First-principles data

Q: What does PBEsol give for a slab cut parallel to the (101) plane of ScTa<sub>2</sub>Ga<sub>4</sub> (thickness ≈ 13 Å, indices referred to the ordered cell)?
A: The electronic DOS in a window of about ±0.2 eV centered on the Fermi energy is 0.597 states/eV per atom.

Q: What does r2SCAN give for SrRhZnIn in R3m?
A: The electronic DOS in a window of about ±0.2 eV centered on the Fermi energy is 0.657 states/eV per atom and the average electron speed at the Fermi level is 3.583 10⁵ m/s.

Task: estimate the r2SCAN+rVV10 result for the (10-10) surface of Y3Pd2Zn in P-3m1 (4.3 Å film).
Answer: electronic DOS in a window of about ±0.2 eV centered on the Fermi energy 0.806 states/eV per atom

Task: estimate the r2SCAN result for the (110) surface plane of TaFe in Pm-3m (8.6 Å slab).
Answer: electronic DOS in a window of about ±0.2 eV centered on the Fermi energy 0.901 states/eV per atom, DOS spin polarization near E<sub>F</sub> 24.45 % and highest spin moment of any atom 1.425 μ_B

Q: What does HISS give for the (110) surface plane of Hf<sub>2</sub>Ta<sub>2</sub>NbC<sub>5</sub> in I4/mmm (9.0 Å slab)?
A: The electronic DOS in a window of about ±0.2 eV centered on the Fermi energy is 0.158 states/eV per atom.

Q: What does vdW-DF-C09 give for the (11-20) surface plane of Ti<sub>3</sub>VCN<sub>3</sub> in R3m (7.4 Å slab)?
A: The electronic DOS in a window of about ±0.2 eV centered on the Fermi energy is 0.517 states/eV per atom.

Q: What does r2SCAN+SOC give for V2GaC in P63/mmc?
A: The electronic DOS in a window of about ±0.2 eV centered on the Fermi energy is 0.567 states/eV per atom.

Q: What does HSE06 give for the (100) surface plane of LaGaAl<sub>3</sub> in I4mm (8.5 Å slab)?
A: The electronic DOS in a window of about ±0.2 eV centered on the Fermi energy is 0.360 states/eV per atom.

Task: estimate the HSE06 result for the (10-10) surface plane of PdRhSe<sub>3</sub> in R-3 (7.3 Å slab).
Answer: electronic DOS in a window of about ±0.2 eV centered on the Fermi energy 0.285 states/eV per atom

Q: What does vdW-DF3-opt2 give for the (101) surface plane of LaSc<sub>5</sub>Zn<sub>4</sub> in P4/mmm (9.8 Å slab)?
A: The electronic DOS in a window of about ±0.2 eV centered on the Fermi energy is 1.323 states/eV per atom.

Q: What does LDA give for the (101) surface of YPdBi2 in P4/nmm (8.2 Å film)?
A: The electronic DOS in a window of about ±0.2 eV centered on the Fermi energy is 0.671 states/eV per atom.

Task: estimate the PBEsol result for the (100) surface plane of paramontroseite vanadium dioxide in Pnma (13.9 Å slab).
Answer: electronic DOS in a window of about ±0.2 eV centered on the Fermi energy 0.400 states/eV per atom, DOS spin polarization near E<sub>F</sub> 95.63 % and highest spin moment of any atom 0.932 μ_B